{"compound": "Ir5Mn3", "space_group": "No. 65", "method": "Meep, on r2SCAN", "wire-grid polarizer extinction ratio at 248 nm [dB]": 24.8, "TM transmittance of the wire-grid polarizer at 248 nm [%]": 54}
{"compound": "LiSn2Te3", "space_group": "No. 71", "method": "r2SCAN+rVV10, from the optical spectrum", "plasma frequency of the Drude term [eV]": 3.83}
{"compound": "F7O5V4", "space_group": "No. 1", "method": "Boltzmann equation in the hybrid HSE06", "remark": "without scattering by spins", "ratio of largest to smallest principal lattice thermal conductivity at 300 K from the phonon Boltzmann equation at the HSE06 level": 1.51, "lowest directional lattice thermal conductivity at 300 K from the Boltzmann transport equation with HSE06 [W/mK]": 3.47, "orientation-averaged phonon thermal conductivity at 300 K calculated with the HSE06 hybrid functional [W/mK]": 4.4}
{"compound": "AsGe2Hg2P3", "space_group": "No. 5", "system": "temperature: 300, mass of: Hg, mass: 112.4", "method": "Boltzmann equation in r2SCAN+rVV10, with Hg's mass set to 112.4", "average lattice thermal conductivity at 300 K (BTE, r2SCAN) with the atomic mass of one element changed [W/mK]": 2.81, "lattice thermal conductivity along the most conductive direction at 300 K (BTE, r2SCAN, atomic mass of one element changed) [W/mK]": 3.03, "κ_lat along the lowest-conductivity axis (T = 300 K, BTE, r²SCAN, mass of one atomic species changed) [W/mK]": 2.69, "κ_lat anisotropy ratio (max/min) at 300 K from the r2SCAN phonon BTE with mass substitution on a single element": 1.13, "isotopically pure average lattice thermal conductivity at 300 K (r2SCAN, BTE, one element's mass changed) [W/mK]": 2.83, "r²SCAN BTE mode-averaged phonon linewidth normalized by frequency at 300 K with mass substitution on one element [%]": 1.73}
{"compound": "OSc3Zr", "space_group": "No. 12", "method": "r2SCAN meta-GGA", "cell volume per atom [Å3/atom]": 18.9}
{"compound": "AgAsIn2Te2", "space_group": "No. 119", "system": "temperature: 300", "method": "Boltzmann equation in the hybrid HSE06", "average κ_L at 300 K (HSE06, BTE) [W/mK]": 2.70, "lowest directional lattice thermal conductivity at 300 K from the Boltzmann transport equation with HSE06 [W/mK]": 1.76, "ratio of largest to smallest principal lattice thermal conductivity at 300 K from the phonon Boltzmann equation at the HSE06 level": 1.80, "mode-averaged relative phonon linewidth ⟨Γ/ω⟩ (HSE06 + BTE, 300 K) [%]": 2.83, "wave-like tunneling fraction of κ_L at 300 K from the Boltzmann transport equation with HSE06 [%]": 2.79}
{"compound": "CaBeO2", "space_group": "P3121", "method": "r2SCAN meta-GGA", "G-modulus [GPa]": 86, "tensile modulus [GPa]": 216}
{"compound": "HgS3Zn2", "space_group": "No. 9", "method": "r2SCAN meta-GGA", "calculated Kane parameter E_p for the transition across the lowest direct bandgap [eV]": 5.53}
{"compound": "Ca2Au3Ga2", "space_group": "Cmcm", "system": "(112) surface", "method": "GGA-PBEsol", "surface formation energy [J m⁻²]": 0.79}
{"compound": "CrTiSbO6", "space_group": "P42nm", "method": "r2SCAN+U", "Λ_50 (r2SCAN+U phonon BTE, 300 K) [nm]": 98.1, "four-phonon scattering fraction for heat-carrying modes at 300 K from the Boltzmann transport equation with r2SCAN+U [%]": 2.8}
{"compound": "Ag4Zn2Zr3", "space_group": "No. 66", "method": "r2SCAN, with independent particles", "film k at 365 nm": 2.66, "refractive index n of the film at 365 nm": 1.48}
{"compound": "zinc-blende GaAs", "space_group": "F-43m", "system": "(110) surface", "observed": "surface energy = 0.86 J/m² (zinc-blende, (110) face)", "method": "r2SCAN meta-GGA", "surface formation energy [J m⁻²]": 0.72}
{"compound": "Fe3GaGe2", "space_group": "No. 191", "method": "GGA-PBEsol", "maximum current spin polarization in any direction (electron–phonon scattering only) [%]": 0.00, "magnitude of the mean phonon-limited current spin polarization [%]": 0.00, "ρ_el-ph (T = 300 K, lowest-resistivity direction) [μΩ cm]": 17.39}
{"compound": "Ni3RhY2", "space_group": "No. 166", "method": "r2SCAN meta-GGA", "current spin polarization (I_maj − I_min)/(I_maj + I_min) [%]": 0.00, "lowest intraband plasma frequency over all polarization directions [eV]": 3.69, "highest Drude plasma frequency along any direction [eV]": 3.70, "ρλ product [10⁻¹⁶ Ω m²]": 11.2, "resistivity times electron mean free path along the axis where the product is smallest [10⁻¹⁶ Ω m²]": 11.1, "product of bulk resistivity and mean free path along the least favourable axis [10⁻¹⁶ Ω m²]": 11.4}
{"compound": "brookite O2Ti", "system": "(001) surface", "observed": "O2Ti (brookite, Pbca): mean surface energy = 1 J/m² (calorimetry)", "method": "r2SCAN meta-GGA", "surface formation energy [J m⁻²]": 1.05}
{"compound": "Al4As2O9", "space_group": "Pbam", "system": "temperature: 300", "method": "HSE06 hybrid DFT", "lattice thermal conductivity along the most conductive direction at 300 K from the Boltzmann transport equation with HSE06 [W/mK]": 20.64, "HSE06-BTE average κ_lat at 300 K with no isotope scattering [W/mK]": 16.22, "4ph share of the total scattering rate of heat-carrying phonons at 300 K (HSE06 phonon BTE) [%]": 3.0, "phonon mean free path at which the normalized cumulative κ_L reaches 0.5 (BTE with HSE06, T = 300 K) [nm]": 97.5, "κ_L along a at 300 K (HSE06, BTE) [W/mK]": 12.27, "lattice contribution to the thermal conductivity along b at 300 K (Boltzmann transport, HSE06 hybrid functional) [W/mK]": 15.52}
{"compound": "Cu2STe", "space_group": "No. 115", "system": "(101) surface", "method": "r2SCAN meta-GGA", "surface formation energy [J m⁻²]": 0.40}
{"compound": "AgInMg2Se4", "space_group": "No. 8", "method": "HSE06 hybrid DFT", "calculated smallest direct band-gap energy E_g,dir [eV]": 1.14, "calculated energy gap including spin-orbit interaction [eV]": 1.12, "theoretical density [g/cm3]": 4.47, "energy relative to the most stable decomposition products [meV per atom]": 26}
{"compound": "BiPSc2", "space_group": "No. 194", "method": "r2SCAN+rVV10", "theoretical density [g/cm3]": 6.11, "energy relative to the most stable decomposition products [meV per atom]": 27, "E_coh per atom [eV per atom]": 4.88, "N(E_F) [per eV per atom]": 0.46}
{"compound": "Al2Mg2Se5", "space_group": "No. 164", "method": "r2SCAN+rVV10", "incompressibility [GPa]": 40}
{"compound": "Mg3N4W", "space_group": "No. 31", "system": "temperature: 300, mass of: Mg, mass: 65.4", "method": "Boltzmann equation in r2SCAN, with Mg's mass set to 65.4", "off-diagonal share of the phonon thermal conductivity at 300 K from r2SCAN Boltzmann transport with one atomic species assigned a different mass [%]": 0.59, "relative weight of four-phonon processes in the scattering of heat-conducting phonons at 300 K after changing the mass of one atomic species (r2SCAN Boltzmann transport) [%]": 3.8, "Λ_50 at 300 K (phonon BTE, r2SCAN, mass of one element changed) [nm]": 162.9, "lattice thermal conductivity along the a axis at 300 K from the Boltzmann transport equation in r2SCAN with the atomic mass of one element changed [W/mK]": 38.52, "b-axis lattice thermal conductivity at 300 K (BTE, r2SCAN) with the atomic mass of one element changed [W/mK]": 31.19, "lattice thermal conductivity along the c axis at 300 K (BTE, r2SCAN, one element's mass modified) [W/mK]": 41.61}
{"compound": "Ca2SiSe4", "space_group": "Pnma", "method": "r2SCAN, harmonic", "lowest Γ-point optical phonon frequency (r2SCAN, negative if imaginary) [cm⁻¹]": 32, "max. phonon frequency at q = 0 (r2SCAN, without NAC) [cm⁻¹]": 442, "lowest wavenumber of the cell-doubling phonons calculated with r2SCAN (negative if imaginary) [cm⁻¹]": 22, "phonon ω_min (r2SCAN, negative if imaginary, else 0) [cm⁻¹]": 0, "highest r2SCAN phonon frequency [cm⁻¹]": 459, "mode-averaged phonon frequency ω_avg from the r2SCAN meta-GGA [cm⁻¹]": 177}
{"compound": "Ga2Se5", "space_group": "No. 87", "system": "gap: HSE06, wavelength: 800, thickness: 500", "method": "r2SCAN+rVV10 with independent particles and HSE06's gap", "spread in the absorption edge across light polarizations [eV]": 0.19, "optical absorption coefficient α at 800 nm [per μm]": 0.00, "maximum theoretical power conversion efficiency (PCE) of a solar absorber layer 500 nm thick [%]": 14.5, "ion-clamped dielectric constant within the independent-particle approximation (IPA)": 10.02}
{"compound": "Mg6Rh5Au", "space_group": "Cmmm", "method": "r2SCAN meta-GGA", "cell volume per atom [Å3/atom]": 15.1}
{"compound": "Hg2P4SiSn", "space_group": "No. 82", "method": "r2SCAN meta-GGA", "calculated smallest direct band-gap energy E_g,dir [eV]": 0.78}
{"compound": "AsCdPSn", "space_group": "No. 24", "method": "r2SCAN with independent particles and HSE06's gap, at long wavelengths", "independent-particle birefringence Δn in the long-wavelength limit": 0.048, "zero-frequency IPA refractive index n(0)": 3.36}
{"compound": "Ag2BeS4Si", "space_group": "No. 82", "method": "HSE06 with spin-orbit coupling where it matters, at 300 K", "HSE06 electron DOS mass [mₑ]": 0.29}
{"compound": "Ga3Ta5", "space_group": "No. 140", "system": "(100) surface", "method": "r2SCAN meta-GGA", "work function φ [eV]": 3.68}
{"compound": "Al2SSi", "space_group": "No. 122", "method": "r2SCAN meta-GGA", "heat of formation [eV per atom]": -0.44}
{"compound": "Ba2CuSi2O7", "space_group": "P-421m", "method": "r2SCAN+U", "maximum magnetic moment on an individual atom [μ_B]": 0.68, "magnetization [T]": 0.00, "energy of the lowest non-ferromagnetic order relative to the ferromagnetic state [meV per magnetic atom]": -6}
{"compound": "Ga2O5Zn2", "space_group": "No. 160", "method": "HSE06 hybrid DFT", "calculated smallest direct band-gap energy E_g,dir [eV]": 3.00}
{"compound": "CsPt2Bi2", "space_group": "I4/mmm", "method": "r2SCAN+rVV10", "cell volume per atom [Å3/atom]": 30.3}